Simulation summary

r²SCAN run on F impurity at the Σ7 (213̄0)[0001] symmetric tilt grain boundary in hexagonal close-packed Ru, most favorable interstitial site, 1 solute per 0.61 nm² of boundary (remark: this method missed its lab check) finished: energy change on moving the solute from a substitutional site in bulk Ru to the segregation site = -2.02 eV